Within r²SCAN, Ag4P2S7 (C2/c, monoclinic) is found to have a highest polar longitudinal frequency of 591 cm-1.
ordered Sr0.5Ca0.5VO3 (Pmc2_1, orthorhombic) was studied in PBEsol+U, where its highest polar longitudinal frequency equals 753 cm-1.
β-MoO3 (P21/c) was studied in r²SCAN, where its highest polar longitudinal frequency equals 1016 cm-1.
NaCHN4·H2O (Pmma, orthorhombic) was studied in r2SCAN and r2SCAN+rVV10, where its highest polar longitudinal frequency equals 3451 cm-1.
Within r2SCAN+U and HSE06, SrV4O10 (P-1, triclinic) is found to have a highest polar longitudinal frequency of 1036 cm-1.
Al5As3S3 (Pmm2, orthorhombic) was studied in r²SCAN, where its highest polar longitudinal frequency equals 551 cm-1.
BaSc2S4 (Pnma, orthorhombic) was studied in r²SCAN, where its highest polar longitudinal frequency equals 379 cm-1.
Within r²SCAN, ordered Ba0.5Sr0.5CrO4 (R-3, rhombohedral) is found to have a highest polar longitudinal frequency of 984 cm-1.
SrLa2Te4 (I-42d) was studied in r2SCAN and r2SCAN+rVV10, where its highest polar longitudinal frequency equals 166 cm-1.
wolframite-type MnMoO4 was studied in r2SCAN+U and HSE06, where its highest polar longitudinal frequency equals 875 cm-1.
Within r2SCAN and HSE06, SnNbF6 (C2/m) (remark: has imaginary modes) is found to have a highest polar longitudinal frequency of 624 cm-1.
Within r2SCAN and HSE06, Ba2CuTaO6 (Fm-3m, cubic) is found to have a highest polar longitudinal frequency of 655 cm-1.